Within DFT-r2SCAN, Eu2SeF2 [I4/mmm] (remark: the magnetic order is undecided) is found to have a total magnetic moment per atom of 2.8 μ_B/atom. Within DFT-r2SCAN, Ba3La2Gd2O9 [R3] is found to have an atomic volume of 19 Å^3/atom. Within DFT-r2SCAN, Tb2W2Si2C [I4/mmm] (remark: 4f moments left out) is found to have a total magnetic moment per atom of 0.1 μ_B/atom. Cs3Sc2Br9 [P63/mmc] was studied in DFT-r2SCAN, where its r2SCAN-calculated ε_inf equals 3.25. Within r2SCAN+rVV10, hexagonal CuH(101̄0) surface [P6₃mc] is found to have a surface energy γ of 0.8 J/m². orthorhombic GaAu(110) surface [Pnma] was studied in DFT-r2SCAN, where its surface energy γ equals 0.8 J/m². Within B3LYP-D3(BJ) energies with OrbMol vibrations in transition-state theory, azetidino(isopropylamino)methylsilane at a temperature of 150 °C is found to have a log₁₀ S (selectivity for oxide) of 11.5. Within DFT-r2SCAN, rock-salt ZnO [Fm-3m] is found to have a D_calc of 6.94 g/cm3, an energy above the convex hull of competing phases of 102 meV/atom and a cohesive energy of 3.66 eV/atom. In the lab, ZnO (Fm-3m) shows a density of 6.91 g/cm³ (rock salt). In the lab, ZnO (P63mc) shows a cohesive energy of 3.78 eV per atom (printed per chemical bond, four bonds per atom pair).